Computed values

I-42d AgInSe2(101) on C2/c Bi2Se3O10(100) | r²SCAN+rVV10 with HSE06 band edges (remark: this method missed its lab check) | electron barrier from Bi2Se3O10 into AgInSe2 -0.02 eV
Cu2NiS3 in Imm2 | r2SCAN | Curie–Weiss temperature 28 K
MgMoN2 in P6_3/mmc, niobium-on-molybdenum substitution, at the defect's most favorable μ limit | r²SCAN with HSE06 band edges | ΔE_f(q = 0) with the Fermi energy at the VBM 0.00 eV | ΔE_f(q = -1) with the Fermi energy at the VBM 0.03 eV
Cu2SnTe2 in C2/c | r²SCAN+rVV10 shifted to the HSE06 gap | 589 nm absorption coefficient due to k-conserving transitions 47 per μm